Computed values

Crystal	Case	Theory	Remark	log10(r_net / s⁻¹) per site at 150 °C, competing reactions neglected	log10(r_net / s⁻¹) per site at 250 °C, competing reactions neglected	log10(r_net / s⁻¹) per site at 350 °C, competing reactions neglected
bare Cu(111)	reaction Ru(tmm)(CO)3 → Ru(CO)3* + tmm* (Ru(tmm)(CO)3 = tricarbonyl(trimethylenemethane)ruthenium) at a full inhibitor layer of 1,3-diisopropylimidazol-2-ylidene (bound by IiPr → IiPr*; 1.3 per nm²), 1.48 nm² cell, gas at 10 Pa	transition-state theory on rev-vdW-DF2//r2SCAN+rVV10	not checked against measurements; from a constrained structure, not a true saddle; the top may be a constrained point on the way into the layer; with estimated vibrations	-16.0	-13.6	-13.3
amorphous HfO₂ with 6.7 OH per 100 Å² of surface	reaction O-H* + Hf(NMe2)4 → O-Hf(NMe2)3* + HNMe2 (Hf(NMe2)4 = tetrakis(dimethylamido)hafnium) at a full inhibitor layer of butyltrihydroxysilane (bound by Si(nBu)(OH)3 + OH* → SiC4H11O3* + H2O; 4.2 per nm²), less one molecule per cell,, 1.19 nm² slab cell, gas phase at 10 Pa	transition-state theory on HSE06-D3(BJ)//r2SCAN+rVV10	not checked against measurements; one patch of a glass that a learned potential made; the inhibitors move aside, over an unknown barrier; the reference layer relaxed to a lower form; with estimated vibrations	-32.9	-27.7	-24.1
amorphous SiO₂ with 4.1 OH per 100 Å² of surface	reaction O-H* + HfCl4 → O-HfCl3* + HCl at a full inhibitor layer of (dimethylamino)dimethyl(3,3,3-trifluoropropyl)silane (bound by SiMe2(C2H4CF3)(NMe2) + H* → SiC5H10F3* + C2H7N; 2.1 per nm²), less one molecule per cell,, 1.45 nm² slab cell, gas phase at 10 Pa	transition-state theory on optB88-vdW//r2SCAN+rVV10	not checked against measurements; one patch of a glass that a learned potential made; the slab has a lower form; with estimated vibrations	4.1	3.7	3.1